sublimation Ca2(C9H21N2O)2(hmds)2(s) → Ca2(C9H21N2O)2(hmds)2(g) (C9H21N2O has SMILES CCC([O-])(CN(C)C)CN(C)C), molecular crystal, space group Pbca, 4 formula units per primitive cell, hypothetical packing copied from the Sr analogue | PBE0-D4//rev-vdW-DF2 (remark: the same calculation in rev-vdW-DF2 missed its lab check on differences between like compounds) | static energy of sublimation ΔE_sub, phonons and molecular vibrations excluded 161.0 kJ/mol | sublimation enthalpy at 298 K from the static energy with a −2RT correction 156.1 kJ/mol | D4 term of the sublimation energy excluding zero-point and thermal effects 187.5 kJ/mol
solid Hg(C12H28NP2Se2)2 (C12H28NP2Se2 has SMILES CC(C)P(=[Se])(N=P([Se-])(C(C)C)C(C)C)C(C)C), molecular crystal, space group P-1, 2 formula units per primitive cell | r²SCAN+rVV10//rev-vdW-DF2 (remark: the same calculation in rev-vdW-DF2 missed its lab check on differences between like compounds) | static energy of sublimation ΔE_sub, phonons and molecular vibrations excluded 220.1 kJ/mol | sublimation enthalpy at 298 K from the static energy with a −2RT correction 215.2 kJ/mol